Calculated properties

We ran r²SCAN+rVV10//rev-vdW-DF2 on the reaction Si3H8* → SiH3SiH2SiH2* + H* on Si-terminated PtSi(011) (axes b < a < c) precovered with 3.8 CH3 per nm² (1.58 nm² cell) (remark: the same calculation in rev-vdW-DF2 missed its lab check on clean surfaces' barriers) and found that its activation barrier from the adsorbed reactant is 0.30 eV, its reverse activation barrier from the separately adsorbed products is 1.92 eV and its energy of the transition state less that on the clean surface, both relative to the gas is 0.08 eV. We ran HSE06-D3(BJ)//r²SCAN+rVV10 on the reaction AlCl3(g) + NH2* → NH(AlCl2)* + HCl(g) (exchange with a surface group; the two bonds swap partners) at a surface In atom on otherwise adsorbate-free InN(101̄0) surface (H adsorbed on a neighbouring N atom, 1.61 nm² slab cell) (remark: not checked against measurements; the surface rearranged as it relaxed) and found that its adsorption energy before reaction (negative if bound) is -4.07 eV. We ran HISS on the complex formed by an oxygen monovacancy and a lanthanum substitutional on aluminum in α-alumina (total magnetic moment 1 μB for q = +3 and 0 μB for q = +2) (remark: such values missed their lab check) and found that its vertical emission energy if radiative (electron capture at charge +3) is 6.94 eV and its vertical photoionization energy (hole release from charge +3) is 2.50 eV. When gaseous AlCl2(OtBu) (name: (tert-butoxo)dichloroaluminium) is calculated with CCSD(T)//ωB97X-D3(BJ) (remark: not checked against measurements), the vertical ionization energy is 10.72 eV, the adiabatic ionization energy is 9.82 eV, the adiabatic electron affinity is 0.91 eV and the anion vertical detachment energy is 2.32 eV. When a Zn atom (bonded to 4 O; 3.37 Å from the defect) at an O vacancy (charge +2; the missing O was bonded to 1 In and 1 Ga; nearest metals In at 2.3 Å, Zn at 2.9 Å, Ga at 3.1 Å, In at 3.2 Å and In at 3.3 Å) in a-InGaZnO₄ (cooling rate 3 K/ps) is calculated with DFT-r2SCAN (remark: not checked against measurements; a learned potential made the glass; includes a lasting rearrangement of the glass; without the cell's charged background, about 0.2 eV higher per unit of positive charge; with the core hole its sign may differ), the initial-state Zn 1s binding-energy shift (relative to its element's mean in the defect-free film) is 0.33 eV and the initial-state Zn 1s binding-energy shift (relative to the same atom without the defect) is 0.23 eV. When a single In adatom at an A step (with a square microfacet) of Rh(111) is calculated with transition-state theory on r²SCAN+rVV10 with PBEsol's prefactor (remark: this method missed its lab check on barriers; the slab's magnetism may be an artefact), the rate per path of hopping along the step's foot (25 °C) is 1.5e+06 s⁻¹, the rate per path of hopping along the step's foot (100 °C) is 2.7e+07 s⁻¹, the rate per path of hopping along the step's foot (250 °C) is 7.2e+08 s⁻¹ and the rate per path of hopping along the step's foot (400 °C) is 4.5e+09 s⁻¹. We ran HSE06-D3(BJ)//r²SCAN+rVV10 on the reaction O-H* + Cu(hfac)2 → O-Cu(hfac)* + Hhfac (first ligand exchange) on monoclinic HfO₂(1̄11) with hydroxyl coverages of 2.3 OH/nm² (terminal) and 2.3 OH/nm² (bridging) (surface supercell of 1.31 nm²) (remark: not checked against measurements; a bond of the adsorbed molecule has already changed) and found that its adsorption energy before reaction (negative if bound) is -2.50 eV. We ran harmonic transition-state theory on r²SCAN+rVV10//rev-vdW-DF2 on the reaction Si2Cl6* → 2 SiCl3* on Ni/Si-terminated NiSi(111) precovered with 1.9 dmap per nm² (1.54 nm² cell, dmap: 1-dimethylamino-2-propoxide) (remark: the same calculation in rev-vdW-DF2 missed its lab check on clean surfaces' barriers; the layer has a lower arrangement that the search missed; only an estimate, as no saddle converged; may be too fast, as any rise to the separated fragments isn't counted) and found that its log10 of the forward rate constant in s⁻¹ (200 °C) is -3.7, its log10 of the forward rate constant in s⁻¹ (300 °C) is -0.6, its log10 of the forward rate constant in s⁻¹ (400 °C) is 1.6 and its log10 of the reaction probability per collision from the gas (300 °C, if the layer doesn't block it) is -13.0. We ran r²SCAN+rVV10 on the reaction CH3* + H* → CH4(g) (recombinative desorption) at facing atoms of two dimer rows (Ge-CH3 and Ge-H) on Ge(001)-(2×1) with all other surface sites capped by H (surface supercell of 2.56 nm²) and found that its zero-point correction to the activation barrier is -0.07 eV and its zero-point correction to the reaction energy (to the separated products) is 0.02 eV. When an O atom (neighbours Ga at 1.82 Å (which has 4 O), Ga at 1.87 Å (4 O), Zn at 2.26 Å (5 O)) in amorphous ternary oxide containing gallium and zinc in a mole ratio of 5 to 1 (no defects, quench no. 4, restructured to lower energy, spectral broadening 1 eV, energy calibration based on the experimental peak position of ZnO) is calculated with r²SCAN with a full core hole (remark: not checked against measurements; a learned potential made the glass), the peak cross-section of the O K-edge absorption (1st of 3 peaks) is 1.27 Mb, the peak cross-section of the O K-edge absorption (2nd of 3 peaks) is 0.82 Mb and the peak cross-section of the O K-edge absorption (3rd of 3 peaks) is 0.40 Mb. We ran optB88-vdW on hexagonal WS₂ (tungsten disulfide) (space group P6₃/mmc, #194) (2H polytype, [21̄1̄0] uniaxial tension, all other stress components zero) (remark: the structure may change to another form before the highest stress) and found that its true tensile stress (at 22.5% tensile strain) is 19.4 GPa, its true tensile stress (at 25% tensile strain) is 19.1 GPa and its true tensile stress (at 27.5% tensile strain) is 17.4 GPa. When diffusion of subsurface S toward the Nb(110) surface (absorbed S (up to 2.15 Å deep) to adsorbed, each in its lowest-energy site, 1.6 atoms/nm²) is calculated with rev-vdW-DF2 + harmonic transition-state theory (remark: not checked against measurements; a host atom moved far off its site), the log10 of the rate constant in s⁻¹ (200 °C) is 10.9, the log10 of the rate constant in s⁻¹ (300 °C) is 11.3 and the log10 of the rate constant in s⁻¹ (400 °C) is 11.5.